[CCSD(T)//PBE0-D3(BJ)] the gas-phase reaction SeCl(OiPr) → SeCl + OiPr (remark: not checked against measurements): bond dissociation enthalpy at 298 K = 241.6 kJ/mol